Simulation summary

Q: What does r²SCAN+rVV10 give for In3TiSe3S2 (P-3)?
A: The formation energy per atom is -0.9 eV atom⁻¹.

Task: estimate the r2SCAN result for HfGe8Si7 (F-43m, no. 216).
Answer: formation energy per atom 0.1 eV atom⁻¹